Computed values

At the PBEsol on r²SCAN geometries level, an Hf atom occupying an Ti site in amorphous Ru50Ti50 (mean of the per-site values) (remark: not checked against measurements; a learned potential made the glass; only 1 site gave a value) shows an E_sub (vs. bulk Hf and bulk Ti) of 0.33 eV.

According to HSE06, the Zr_Al-Ga_Al complex in aluminium nitride (AlN) (charge 0, spin 1/2, about Cs symmetry, nucleus: Ga with 4 N at 1.92 to 1.96 Å, part of the defect, 3.32 Å from the atom with the most spin) (remark: the isotropic part lacks core polarization) has an A_iso(⁶⁹Ga) of 102 MHz and an axial hyperfine coupling constant b of ⁶⁹Ga (with A∥ = a + 2b) of 4.29 MHz.